Q: What does PBEsol on rescaled r2SCAN geometries give for the substitutional Mo-Ti pair (both on Cu sites) in copper (space group Fm-3m) (supercell, N_sites = 108) (remark: not checked against measurements; the interaction reaches far, so further shells and periodic images may matter; only an order of magnitude, with no vibrational entropy)?
A: The equilibrium log₁₀[c_pair/(c_1 c_2)] in dilute solution at 100 °C (c_1 and c_2 for unpaired atoms, all concentrations per host atom) is 7.0 and the equilibrium log₁₀[c_pair/(c_1 c_2)] in dilute solution at 400 °C (c_1 and c_2 for unpaired atoms, all concentrations per host atom) is 4.4.

Task: estimate the RPBE on rescaled r2SCAN geometries result for the C-O interstitial pair in wolfram (space group Im-3m) (supercell, N_sites = 108) (remark: not checked against measurements; the interaction reaches far, so further shells and periodic images may matter; only an order of magnitude, with no vibrational entropy).
Answer: equilibrium log₁₀[c_pair/(c_1 c_2)] in dilute solution at 100 °C (c_1 and c_2 for unpaired atoms, all concentrations per host atom) 7.1 and equilibrium log₁₀[c_pair/(c_1 c_2)] in dilute solution at 400 °C (c_1 and c_2 for unpaired atoms, all concentrations per host atom) 4.0